First-principles data

Compound	System	Method	Remark	(0/-1) charge transition level above the VBM at -1.5% hydrostatic volume change [eV]	(0/-1) charge transition level above the VBM at +1.5% hydrostatic volume change [eV]	(0/-1) charge transition level above the VBM at +2% biaxial strain in the (001) plane [eV]	CTL (0/-1) referenced to the valence band edge at -1% strain, uniaxial loading along [100] [eV]	CTL (0/-1) referenced to the valence band edge at +1% strain, uniaxial loading along [100] [eV]
sinoite (Si2N2O)	vacancy–boron defect pair (V_{O}–B_{Si}), ground-state structure at each charge state q	HSE	the supercell may bias an open shell's anisotropy; not checked against measurements	3.891	3.875	3.877	3.900	3.854